DFT results

DFT (r2SCAN) gives Pd5Se4(110) [No. 87] a work function of 5.1 eV.

r2SCAN+rVV10 gives Mg2GeSiN4 [No. 31] a formation energy per atom of -1.1 eV/atom.

r2SCAN+rVV10 gives Zn3Rb2SiP4(131) [No. 21] (remark: may be polar) a surface energy σ of 0.5 J/m^2.

DFT (r2SCAN) gives Ga9Ni2K(20-21) [No. 191] (no spin) a work function of 4.0 eV.

Meep, on r2SCAN predicts that Fe3Co7 [P4/mmm] has a polarization extinction ratio (PER) of the wire grid at 365 nm of 36.2 dB and a TM transmittance of the wire-grid polarizer at 365 nm of 67 %.

r2SCAN's bands fitted to HSE06's (with spin-orbit coupling) predicts that Pb2Sb2Te4S [No. 164] (temperature: 600, bands: hse06, carriers: electrons, doping: 19) has a SOC-included HSE06 gap of the input bands of 0.15 eV.

strained cells' levels (r2SCAN, without spin-orbit coupling) predicts that GaZnLuO4 [No. 10] (temperature: 600, bands: hse06, carriers: holes, doping: 19) has a hole deformation potential Ξh of 1.5 eV.

r2SCAN+rVV10 predicts that LaOI [No. 129] has a lattice thermal conductivity along the a axis at 300 K from the Boltzmann transport equation with r2SCAN of 8.52 W/(m K), a κ_lat,b (300 K, BTE, r2SCAN) of 8.52 W/(m K), a κph ∥ c (300 K, BTE, r2SCAN) of 1.15 W/(m K), a mean free path above which phonons carry half of the heat at 300 K (Boltzmann transport, r²SCAN) of 32.4 nm, a mean κ_lat at 300 K with no phonon–isotope scattering (r2SCAN phonon BTE) of 6.06 W/(m K) and a 4ph share of heat-carrying phonon scattering at T = 300 K in vdW-corrected r2SCAN of 9.5 %.